Formula	Functional	Remark	Nearest-neighbour Fe–Fe distance [Å]
Σ5 (001) twist grain boundary in bcc Fe	r²SCAN	r2SCAN probably overstates its magnetism	2.43